Simulation summary

orthorhombic Al5CoGd in Cmcm was studied in r²SCAN+rVV10, where its enthalpy of formation equals -0.20 eV atom⁻¹.
Within r2SCAN, orthorhombic Pt3Sm2Ge5 in Ibam is found to have an enthalpy of formation of -0.87 eV atom⁻¹.
Within r²SCAN+rVV10, Hf2La2O7 pyrochlore is found to have an enthalpy of formation of -3.90 eV atom⁻¹.
rhombohedral Y2PS in R-3m was studied in r²SCAN+rVV10, where its enthalpy of formation equals -2.17 eV atom⁻¹.
triclinic Nb2Ba2O7 in P-1 (ISPIN = 1) was studied in r2SCAN, where its enthalpy of formation equals -3.09 eV atom⁻¹.
orthorhombic ordered Ta0.5Nb0.5W in Immm was studied in r2SCAN, where its enthalpy of formation equals -0.05 eV atom⁻¹.
monoclinic Sn3Ca2O8 in C2/m was studied in r2SCAN, where its enthalpy of formation equals -2.34 eV atom⁻¹.
Within r2SCAN, monoclinic ScO2 in C2/m is found to have an enthalpy of formation of -3.14 eV atom⁻¹.
hexagonal HgNiHo in P-62m was studied in r2SCAN, where its enthalpy of formation equals -0.45 eV atom⁻¹.
Within r²SCAN+rVV10, tetragonal GaInCuLiTe4 in I-4 is found to have an enthalpy of formation of -0.52 eV atom⁻¹.
trigonal ReHf5Ba24O36 in P-3 was studied in r2SCAN, where its enthalpy of formation equals -3.03 eV atom⁻¹.
HoRhIn in P-62m was studied in PBEsol, where its enthalpy of formation equals -0.76 eV atom⁻¹.